First-principles data

We ran HSE06 on the (100) surface of Cs3H2F (space group I4/mmm) (8.7 Å film) and found that its ionization potential is 3.45 eV.
We ran TPSS on the SnGe2Se2Te (110) surface (space group Cmc21) (5.7 Å thick layer) and found that its ionization potential is 4.47 eV.
When the (010) surface of Sn2GeSi (space group Ama2) (12.1 Å film, hydrogen-capped) is calculated with PBEsol, the ionization potential is 4.24 eV.
When the In5N4P (11-20) surface (space group R3m) (7.2 Å thick layer) is calculated with r2SCAN+D4+SOC, the ionization potential is 5.19 eV.
We ran r2SCAN+D3(BJ)-ATM on the Al3LaO6 (001) surface (space group C2/c) (10.9 Å thick layer) and found that its ionization potential is 6.10 eV.
We ran LDA on the AlGaS3 (010) surface (space group Pnma) (5.3 Å thick layer) and found that its ionization potential is 6.34 eV.
When a sheet of NbOBr2 (space group C2) (1 layer) is calculated with LDA, the ionization potential is 5.63 eV.
When the ZnCd3STe3 (11-20) surface (space group R3m) (11.0 Å thick layer) is calculated with optPBE-vdW, the ionization potential is 5.50 eV.
When the Al3In2As5 (010) surface (space group Cm) (8.3 Å thick layer) is calculated with HSE06, the ionization potential is 5.65 eV.
We ran HSE06 on the PtK2 (110) surface (space group Fm-3m) (10.6 Å thick layer) and found that its ionization potential is 3.76 eV.
When a 2D sheet of BiSbSeTe2 is calculated with PBEsol (remark: doubtful), the ionization potential is 5.16 eV.
When the Al2GeTe (110) surface (space group I-42d) (14.8 Å thick layer) is calculated with HSE06, the ionization potential is 5.20 eV.